Simulation summary

| crystal | symmetry | system | theory | result |
|---|---|---|---|---|
| cadmium indium aluminum sulfide CdInAlS4 | I-4 | - | r2SCAN+rVV10 | κ_L along a at 300 K (BTE, r2SCAN) 5.83 W m-1 K-1; κ_lat,b (300 K, BTE, r2SCAN) 5.83 W m-1 K-1; lattice thermal conductivity κ_L in the c direction at 300 K from the phonon BTE with the r2SCAN functional 6.69 W m-1 K-1; cutoff MFP giving half of the total lattice thermal conductivity at 300 K by the BTE with the r2SCAN meta-GGA 122.3 nm; Tr(κ_L)/3 of the isotopically pure material at 300 K (BTE, r2SCAN functional) 6.20 W m-1 K-1; four-phonon contribution to the total scattering rate of heat-carrying phonons at 300 K (BTE, r2SCAN) 12.7 % |
| manganese cobalt boride MnCoB | Fmmm | (111) surface plane | r2SCAN meta-GGA | surface energy γ 2.27 J m⁻² |
| thallium dysprosium chloride TlDyCl4 | C2/c | - | r2SCAN+rVV10 | ΔE_f -2.18 eV/atom |
| gold scandium sulfide AuScS2 | R-3m | - | r2SCAN+rVV10 | K_0 74 GPa |